Computed values

one W atom on free-standing graphene with a divacancy whose 4 rim atoms are replaced by N and O in turn by HSE06+rVV10 on r2SCAN+rVV10 geometries (remark: the same calculation in r2SCAN+rVV10 missed its lab check; a lower state that displaces an atom of the sheet isn't counted) → binding energy (at its deepest site, against the free atom, positive if bound) 5.44 eV, energy relative to an adatom on the pristine sheet (at its deepest site) -4.88 eV
In adatom on a free-standing 1T-SnS2 monolayer containing a single top-layer S vacancy by RPBE on r2SCAN+rVV10 geometries (remark: the same calculation in r2SCAN+rVV10 missed its lab check) → binding energy (at its deepest site, against the free atom, positive if bound) 1.96 eV, energy relative to the free atom (at the transition state for passing through) 0.23 eV, energy relative to an adatom on the pristine sheet (at its deepest site) -0.17 eV, energy relative to an adatom on the pristine sheet (at the transition state for passing through) 2.03 eV
isolated Pt atom on suspended defect-free single-layer h-BN, strained 2% biaxially in tension by r2SCAN+rVV10 (remark: this method missed its lab check) → binding energy (at its deepest site, against the free atom, positive if bound) 1.85 eV, energy relative to the free atom (at the transition state for passing through) 3.81 eV, energy relative to bulk Pt (at its deepest site) 4.26 eV, energy relative to bulk Pt (at the transition state for passing through) 9.92 eV
one Au atom on a free-standing 1H-WSe2 sheet with an isolated W vacancy by RPBE on r2SCAN+rVV10 geometries (remark: the same calculation in r2SCAN+rVV10 missed its lab check) → binding energy (at its deepest site, against the free atom, positive if bound) 2.11 eV, energy relative to the free atom (at the transition state for passing through) -2.07 eV, energy relative to an adatom on the pristine sheet (at its deepest site) -1.86 eV, energy relative to an adatom on the pristine sheet (at the transition state for passing through) -1.82 eV
Pt (single atom) / free-standing pristine 1L 1T-ZrS2 by HSE06+rVV10 on r2SCAN+rVV10 geometries (remark: the same calculation in r2SCAN+rVV10 missed its lab check) → binding energy (at its deepest site, against the free atom, positive if bound) 4.80 eV
isolated Sr atom on substrate-free single-layer h-BN with a 21.8° misorientation tilt boundary of pentagons and heptagons having homonuclear B-B bonds by r2SCAN+rVV10 (remark: this method missed its lab check) → binding energy (at its deepest site, against the free atom, positive if bound) 0.69 eV, energy relative to the free atom (at the transition state for passing through) 5.98 eV, energy relative to bulk Sr (at its deepest site) 1.29 eV, energy relative to bulk Sr (at the transition state for passing through) 7.96 eV, energy relative to an adatom on the pristine sheet (at its deepest site) -0.46 eV, energy relative to an adatom on the pristine sheet (at the transition state for passing through) 6.20 eV
one Li atom adsorbed on a freestanding 1H-MoS2 monolayer bearing one upper-surface V_S, at 4% biaxial tension by RPBE on r2SCAN+rVV10 geometries (remark: the same calculation in r2SCAN+rVV10 missed its lab check) → binding energy (at its deepest site, against the free atom, positive if bound) 2.45 eV, energy relative to the free atom (at the transition state for passing through) 1.21 eV, energy relative to an adatom on the pristine sheet (at its deepest site) -0.45 eV, energy relative to an adatom on the pristine sheet (at the transition state for passing through) 3.22 eV
single Bi atom on free-standing graphene with an N-doped divacancy (4 rim C atoms replaced by N) by r2SCAN+rVV10 (remark: this method missed its lab check) → binding energy (at its deepest site, against the free atom, positive if bound) 2.85 eV, energy relative to the free atom (at the transition state for passing through) 1.01 eV, energy relative to bulk Bi (at its deepest site) -0.30 eV, energy relative to bulk Bi (at the transition state for passing through) 3.56 eV, energy relative to an adatom on the pristine sheet (at its deepest site) -2.67 eV, energy relative to an adatom on the pristine sheet (at the transition state for passing through) 1.19 eV
one palladium atom on free-standing monolayer 1H-MoS2 with oxygen in place of one sulfur of the upper face by rev-vdW-DF2 on r2SCAN+rVV10 geometries (remark: the same calculation in r2SCAN+rVV10 missed its lab check) → binding energy (at its deepest site, against the free atom, positive if bound) 2.35 eV, energy relative to an adatom on the pristine sheet (at its deepest site) -0.01 eV
lone Ir atom on free-standing graphene with a V3 trivacancy by rev-vdW-DF2 on r2SCAN+rVV10 geometries (remark: the same calculation in r2SCAN+rVV10 missed its lab check) → binding energy (at its deepest site, against the free atom, positive if bound) 9.73 eV, energy relative to an adatom on the pristine sheet (at its deepest site) -8.23 eV
one Ti atom on free-standing monolayer 1H-WS2 with O in place of one S of the upper face by r2SCAN+rVV10 (remark: this method missed its lab check) → binding energy (at its deepest site, against the free atom, positive if bound) 2.73 eV, energy relative to the free atom (at the transition state for passing through) 0.58 eV, energy relative to bulk Ti (at its deepest site) 2.14 eV, energy relative to bulk Ti (at the transition state for passing through) 5.46 eV, energy relative to an adatom on the pristine sheet (at its deepest site) -0.86 eV, energy relative to an adatom on the pristine sheet (at the transition state for passing through) 2.46 eV
one platinum atom on free-standing monolayer 1H-WSe2 with oxygen in place of one selenium of the upper face by r2SCAN+rVV10 (remark: this method missed its lab check) → binding energy (at its deepest site, against the free atom, positive if bound) 2.70 eV, energy relative to the free atom (at the transition state for passing through) -0.23 eV, energy relative to bulk Pt (at its deepest site) 3.41 eV, energy relative to bulk Pt (at the transition state for passing through) 5.88 eV, energy relative to an adatom on the pristine sheet (at its deepest site) -0.01 eV, energy relative to an adatom on the pristine sheet (at the transition state for passing through) 2.46 eV
Cu (Fm-3m), H_i–P_Cu defect pair, 4.01 Å pair in a 108-site cell, 1 host atom common to both first shells, H–Cu coordination number 6 by r2SCAN (remark: not checked against measurements) → binding energy (positive if they attract) -0.019 eV
Na on free-standing 1L h-BN with a V_B whose 3 under-coordinated rim atoms are replaced by O by RPBE on r2SCAN+rVV10 geometries (remark: the same calculation in r2SCAN+rVV10 missed its lab check) → binding energy (at its deepest site, against the free atom, positive if bound) 0.06 eV, energy relative to the free atom (at the transition state for passing through) 3.33 eV, energy relative to an adatom on the pristine sheet (at its deepest site) -0.09 eV, energy relative to an adatom on the pristine sheet (at the transition state for passing through) 3.31 eV
Al (Fm-3m), F-F pair (F off-centre on a vacant Al site), 108-site supercell, 2.27 Å apart, on lattice sites 2.82 Å apart, sharing no host neighbours, each F beside 2 Al by RPBE on rescaled r2SCAN geometries (remark: the same calculation in r2SCAN missed its lab check on indium's pairs in Cu and Ag; takes r2SCAN's k-mesh correction, which is too large for this functional; may include binding to the vacancy beside F; the interaction reaches far, so further shells and periodic images may matter) → binding energy (positive if they attract) 1.024 eV
Sr on free-standing graphene with a 21.8° tilt GB (5-7 defects) by RPBE on r2SCAN+rVV10 geometries (remark: the same calculation in r2SCAN+rVV10 missed its lab check) → binding energy (at its deepest site, against the free atom, positive if bound) 1.04 eV, energy relative to the free atom (at the transition state for passing through) 9.71 eV, energy relative to an adatom on the pristine sheet (at its deepest site) -0.68 eV, energy relative to an adatom on the pristine sheet (at the transition state for passing through) 10.07 eV